Simulation summary

Compound & Symmetry & Case & Functional & Remark & Result \\
\hline
Cu$_3$SbSe$_4$ & #121 & - & HISS & - & DOS within ~0.4 eV of E$_F$ 0.059 states/eV per atom \\
Pt2Pd3 & I4/mmm & neutral Pd vacancy (next to 4 Pd and 8 Pt), 25-atom cell & HISS & - & DOS within ~0.4 eV of E$_F$ 1.005 states/eV per atom \\
La2Au4Al3Si & P-4m2 & neutral Au vacancy (site 1 of 3), 30-atom cell & r²SCAN & - & DOS within ~0.4 eV of E$_F$ 0.472 states/eV per atom \\
ScInTe$_2$ & #160 & $\mathrm{As_{Te}}$ (site 1 of 2), 1 in 14 & SG4 & - & DOS within ~0.4 eV of E$_F$ 0.156 states/eV per atom \\
2H-NbSe$_2$ & - & $\mathrm{Bi_{Se}}$, 1 in 36 & BEEF-vdW & doubtful: the cells may differ in a second way, such as a distortion that only some of them made, so their differences needn't come from the stated change & DOS within ~0.4 eV of E$_F$ 0.698 states/eV per atom \\
TaSn$_4$S$_7$Se$_3$ & #156 & $\mathrm{In_{Sn}}$ (site 3 of 4), 1 in 12 & mBEEF & - & DOS within ~0.4 eV of E$_F$ 0.215 states/eV per atom \\
Ca$_2$Pt$_7$CuP$_3$ & #119 & - & LDA & - & DOS within ~0.4 eV of E$_F$ 0.437 states/eV per atom \\
ThSi2-type YSi2 & I41/amd & Ag substituting for Y, 10% Ag & HISS & - & DOS within ~0.4 eV of E$_F$ 0.337 states/eV per atom \\
BaAuCu & #187 & $\mathrm{Pt_{Au}}$, 1 in 8 & HSE & doubtful & DOS within ~0.4 eV of E$_F$ 0.303 states/eV per atom \\
Pt$_5$Al & #189 & neutral $\mathrm{v_{Pt}}$ (next to 2 Al and 10 Pt), 36-atom cell & GGA-PBEsol & - & DOS within ~0.4 eV of E$_F$ 0.938 states/eV per atom \\
Y$_3$Sc$_3$RuBi$_2$ & #157 & - & HSE & - & DOS within ~0.4 eV of E$_F$ 0.673 states/eV per atom \\
YGe & #15 & neutral $\mathrm{C_{i}}$, 32-atom cell & GGA-PBEsol & - & DOS within ~0.4 eV of E$_F$ 0.550 states/eV per atom \\
Hf4FePt & P4/mcc & Ni substituting for Fe, 1 in 4 & HSE & - & DOS within ~0.4 eV of E$_F$ 0.705 states/eV per atom \\
Ba$_4$Ag$_3$Ga & #25 & - & HISS & - & DOS within ~0.4 eV of E$_F$ 0.656 states/eV per atom \\
ScAsTe & #129 & $\mathrm{Ge_{As}}$, 1 in 8 & M06-SX & - & DOS within ~0.4 eV of E$_F$ 0.200 states/eV per atom \\
MoPtNi2 & I4/mmm & neutral Pt vacancy, 32-atom cell & GGA-PBEsol & - & DOS within ~0.4 eV of E$_F$ 0.897 states/eV per atom \\
CoPd$_3$Si$_4$ & #6 & - & r2SCAN+rVV10 & - & DOS within ~0.4 eV of E$_F$ 0.259 states/eV per atom \\
Hf$_3$Rh$_2$PdGaAl$_2$ & #8 & $\mathrm{Co_{Rh}}$, 1 in 6 & optB88-vdW & - & DOS within ~0.4 eV of E$_F$ 0.480 states/eV per atom \\
Pd2Bi & P-62m & Ni substituting for Pd (13-fold site), 1 in 18 & r2SCAN+rVV10 & - & DOS within ~0.4 eV of E$_F$ 0.487 states/eV per atom \\
rock salt GaAs & #225 & - & r²SCAN & - & DOS within ~0.4 eV of E$_F$ 0.494 states/eV per atom \\
ZrGe & #62 & $\mathrm{Si_{Ge}}$, 1 in 16 & HSE & - & DOS within ~0.4 eV of E$_F$ 0.232 states/eV per atom \\
δ-Pd$_2$Al$_3$ & #164 & vanadium dopant on an Al site (6-fold site), 1 in 18 & r²SCAN & - & DOS within ~0.4 eV of E$_F$ 0.296 states/eV per atom; spin polarisation near the Fermi level 15.00 %; max. atomic spin moment m$_s$ 2.111 μB \\
Nb5Ge3 & P63/mcm & neutral O interstitial, 32-atom cell & HISS & - & DOS within ~0.4 eV of E$_F$ 0.434 states/eV per atom \\
Sc$_2$Ru$_3$Ni & #166 & - & GGA-PBEsol & - & DOS within ~0.4 eV of E$_F$ 0.841 states/eV per atom \\
In$_3$SbTe$_2$ & #164 & $\mathrm{Se_{Te}}$, 1 in 8 & GGA-PBEsol & - & DOS within ~0.4 eV of E$_F$ 0.358 states/eV per atom \\
LaRuSn$_3$ & #107 & $\mathrm{In_{Sn}}$ (6-fold site), 1 in 15 & HSE & - & DOS within ~0.4 eV of E$_F$ 0.344 states/eV per atom \\
Nb$_3$W$_3$PtAl & #146 & - & GGA-PBEsol & - & DOS within ~0.4 eV of E$_F$ 1.027 states/eV per atom; formation energy referenced to the Pm$\bar{3}$ phases of W$_6$PtAl and Nb$_6$PtAl 30.13 meV atom⁻¹ \\
Nb5WC2N4 & P3m1 & - & GGA-PBEsol & - & DOS within ~0.4 eV of E$_F$ 0.290 states/eV per atom \\
AgSn4 & C2/m & neutral Sn vacancy, 30-atom cell & r²SCAN & - & DOS within ~0.4 eV of E$_F$ 0.415 states/eV per atom \\
TaNb$_6$Ru$_7$ & #2 & $\mathrm{W_{Nb}}$ (8-fold site), 1 in 12 & BEEF-vdW & - & DOS within ~0.4 eV of E$_F$ 0.658 states/eV per atom \\
NiSn$_2$ & #225 & - & r2SCAN+rVV10 & doubtful & DOS within ~0.4 eV of E$_F$ 0.328 states/eV per atom \\
BaPd4BiP2 & P4/mmm & As substituting for Bi, 1 in 4 & r²SCAN & - & DOS within ~0.4 eV of E$_F$ 0.553 states/eV per atom \\